Computed values

Formula & System & Theory & Remark & Result \\
\hline
β-Si3N4(0001) with 6.0 NH2 and 6.0 NH per nm² & band of the rock of NH2 bonded to Si (mixed with the motion of the slab's own bonds; 7 modes per cell) at the reacting site before the step N-H* + HfI4 → N-HfI3* + HI, 1.5 nm² cell & DFT (PBEsol) & such values missed their lab check in r2SCAN+rVV10 & harmonic wavenumber (intensity-weighted mean) 877 cm-1 \\
(10-10) face of AlN whose topmost Al atoms each carry one NH$_2$ and whose topmost N atoms each carry one H & band of the antisymmetric Hf-N stretch of NH2 bonded to Hf (mixed with the torsion of NH2 bonded to Al; wag of NH2 bonded to Al; one mode per cell) at the reacting site after the step N-H* + N-Hf(NH2)3* → (N)2Hf(NH2)2* + NH3 (earlier: HfCl4 binds at N-H and loses Cl as HCl, then NH3 replaces the grafted group's Cl with NH2, releasing HCl (three times)), 0.9 nm² per periodic cell & rev-vdW-DF2 & the product may have lower forms & harmonic wavenumber 575 cm-1 \\
α-cristobalite SiO2(101) with 4.9 single silanols per nm² & band of the bend of CH bonded to two C and Hf (mixed with the C-C stretch of CH bonded to two C and Hf; skeletal bend at Hf bonded to six C and two O; the 4th highest in wavenumber of 7 such; one mode per cell) at the reacting site after the step O-H* + Hf(MeCp)2Me(OMe) → O-Hf(MeCp)Me(OMe)* + MeCpH, 1.6 nm² cell & rev-vdW-DF2 & such values missed their lab check in r2SCAN+rVV10; the product may have lower forms & harmonic wavenumber 929 cm-1 \\
ZB AsGa & $\mathrm{Mg_{Ga}}$–$\mathrm{N_{As}}$ complex, charge -1, C3v symmetry, local vibrational mode: the 2nd highest of 3, mainly a stretch of Mg-N & PBEsol at r2SCAN's lattice & - & harmonic wavenumber (64-site cell, one k-point) 483 cm-1 \\
bare monoclinic ZrO2(-111) & band of the rock of CH3 bonded to Si (the higher in wavenumber of 2 such; 3 modes per cell) at the reacting site after the step SiMe3(NMe2) → SiMe3* + NMe2*, 1.3 nm² cell & rev-vdW-DF2 & such values missed their lab check in r2SCAN+rVV10; the product may have lower forms & harmonic wavenumber (intensity-weighted mean) 828 cm-1 \\
hydroxylated α-Al$_2$O$_3$(0001) (15.3 bridging OH/nm²) & band of the Mo-O stretch of OH bonded to Mo (one mode per cell) at the reacting site after the step O-MoCl4* + H2O → O-MoCl3(OH)* + HCl (earlier: MoCl5 binds at O-H and loses Cl as HCl), 1.4 nm² per periodic cell & r2SCAN+rVV10 & such values missed their lab check in r2SCAN+rVV10; the product may have lower forms; less sure, as it couples to atoms that were held & harmonic wavenumber 636 cm-1; harmonic wavenumber with D in place of H 615 cm-1 \\
bare monoclinic HfO2(-111) & band of the symmetric Hf-O stretch of O bonded to two Hf (one mode per cell) at the reacting site after the step HfCl3* → HfCl2* + Cl* (earlier: HfCl4 dissociates at its bond to Cl), 1.3 nm² cell & DFT (PBEsol) & such values missed their lab check in r2SCAN+rVV10; the product may have lower forms & harmonic wavenumber 489 cm-1 \\
iridium(111) carrying a quarter monolayer of oxygen in fcc hollows, (2×2) & band of the skeletal bend at CH bonded to two C and Ru (mixed with the antisymmetric Ru-C stretch of CH bonded to two C and Ru; 2 modes per cell) at the reacting site after the step RuCp2 → Ru(C5H5)* + C5H5*, 1.0 nm² per periodic cell & DFT (PBEsol) & such values missed their lab check in r2SCAN+rVV10; the product may have lower forms & harmonic wavenumber (intensity-weighted mean) 568 cm-1 \\
amorphous InGaZnO$_4$ with 6.9 OH/nm² & band of the bend of OH bonded to Ga and In (the highest in wavenumber of 5 such; one mode per cell) at the reacting site after the step O-SiH2(NEt2)* + H2O → O-SiH2(OH)* + HNEt2 (earlier: SiH2(NEt2)2 binds at O-H and loses NEt2 as HNEt2), 1.2 nm² per periodic cell & r2SCAN+rVV10 & such values missed their lab check in r2SCAN+rVV10; one small patch, and a learned potential made the glass; the product may have lower forms & harmonic wavenumber 1100 cm-1; harmonic wavenumber with D in place of H 809 cm-1 \\
pristine Mo(110) slab & band of the skeletal bend at C bonded to two C, Mo and N (mixed with the symmetric Mo-N stretch of NH bonded to C and two Mo; the 3rd highest in wavenumber of 3 such; one mode per cell) at the reacting site after the step aniline → NHPh* + H* (aniline dissociates at a bond to H), 1.1 nm² per periodic cell & DFT (PBEsol) & such values missed their lab check in r2SCAN+rVV10; the product may have lower forms & harmonic wavenumber 469 cm-1 \\
pristine Rh(111) slab & band of the bend of CH bonded to two C and Co (mixed with the C-C stretch of CH bonded to two C and Co; the 4th highest in wavenumber of 6 such; 2 modes per cell) at the reacting site after the step CoCp(CO)2 → Co(C5H5)(CO)* + CO*, 1.0 nm² per periodic cell & rev-vdW-DF2 & such values missed their lab check in r2SCAN+rVV10; the product may have lower forms & harmonic wavenumber (intensity-weighted mean) 990 cm-1 \\
zinc-blende AlAs & $\mathrm{C_{As}}$–$\mathrm{V_{As}}$ complex, charge +2, Cs symmetry, local vibrational mode: the 3rd highest of 8, mainly a stretch of Al-C & DFT (r2SCAN) & the structure may be metastable in r2SCAN & harmonic wavenumber 574 cm-1; harmonic wavenumber (64-site cell, one k-point) 567 cm-1; harmonic wavenumber (¹³C in place of ¹²C at the defect's C) 556 cm-1 \\